r²SCAN run on rubidium fluoride, free-standing 2D crystal finished: IP = 5.9 eV
GGA-PBE run on InGa₅Te₅Se, free-standing 2D crystal, +0.75% biaxial strain in its plane (remark: doubtful) finished: IP = 5.3 eV
GGA-PBEsol run on copper aluminum ditelluride, free-standing 2D crystal, +6% uniaxial strain in its plane, at right angles to a shortest lattice vector, other dimensions held finished: IP = 4.5 eV
GGA-PBEsol run on Hf₂SnS₃Se₃, free-standing 2D crystal, +1.5% biaxial strain in its plane finished: IP = 6.3 eV
PW91 run on CaMg₂I₆, free-standing 2D crystal finished: IP = 6.5 eV
rSCAN run on tungsten disulfide, free-standing 2D crystal, +2% biaxial strain in its plane finished: IP = 5.8 eV
PBEsol+U run on CdMnCl₄, free-standing 2D crystal, +2.4% biaxial strain in its plane finished: IP = 7.4 eV
GGA-PBE run on In₃GaSe₃S, free-standing 2D crystal, -0.75% biaxial strain in its plane finished: IP = 6.0 eV
GGA-PBEsol run on BiSbSeTe2, sheet, +3.2% uniaxial strain in its plane, at right angles to a shortest lattice vector, other dimensions held finished: IP = 5.4 eV
LDA run on Hf₃TiSSe₇, free-standing 2D crystal, +2% biaxial strain in its plane finished: IP = 5.8 eV
GGA-PBE run on ZrSnS₄, free-standing 2D crystal, on the lattice of ZrSnSe4 finished: IP = 6.6 eV
r²SCAN run on MoWS₄, free-standing 2D crystal, +6% biaxial strain in its plane finished: IP = 5.7 eV
GGA-PBE run on CaH₂O₂, free-standing 2D crystal, +1.5% biaxial strain in its plane finished: IP = 4.9 eV
r²SCAN run on Mo₂S₃Se, free-standing 2D crystal, +2.4% biaxial strain in its plane (remark: doubtful) finished: IP = 6.0 eV
HSE06@PBE run on WMoTe₄, free-standing 2D crystal, +1.5% uniaxial strain in its plane, at right angles to a shortest lattice vector, other dimensions held finished: IP = 4.9 eV
HSE run on InSbS3, sheet (remark: doubtful) finished: IP = 6.6 eV